DFT results

Task: estimate the r2SCAN+rVV10 result for Bi2MgTe4 (C2/m).
Answer: calculated minimum vertical gap between the valence and conduction bands 1.31 eV

Q: What does DFT-HSE06 give for HgIr2Se4 (No. 10)?
A: The calculated minimum vertical gap between the valence and conduction bands is 0.54 eV and the calculated E_gap with SO coupling is 0.49 eV.

Q: What does DFT-HSE06 give for Ca4Be3(SeO4)F12 (No. 115)?
A: The calculated minimum vertical gap between the valence and conduction bands is 7.44 eV.

Task: estimate the DFT-HSE06 result for TlAgV2O4(PO4)2 (No. 2).
Answer: calculated minimum vertical gap between the valence and conduction bands 2.38 eV, mass per unit volume 4.18 g/cm^3 and signed distance to the hull of all other phases (positive above) 27 meV/atom